amorphous InGaZnO4 of low density (5.24 g/cm³), 10 O atoms (those within 4 Å of the defect) at an O vacancy holding one H (charge +1; as H on metal; the missing O was bonded to 2 Ga and 1 Zn; nearest metals Ga at 1.7 Å, Zn at 1.8 Å, Ga at 2.8 Å, Zn at 3.4 Å and Ga at 3.7 Å) by r²SCAN (remark: not checked against measurements; a learned potential made the glass; the structure isn't a minimum in HSE06; includes a lasting rearrangement of the glass; without the cell's charged background, about 0.2 eV higher per unit of positive charge) -> mean O 1s ΔBE (initial state, same atoms, defective minus defect-free) 0.24 eV